First-principles data

According to PBEsol+U, Rb2VF4 [I4/mmm] (spins up-up-down) has a net magnetization of 0.1 μB per atom.
At the HLE17 level, Fe2PtAl3 [P4/mmm] shows a net magnetization of 0.6 μB per atom.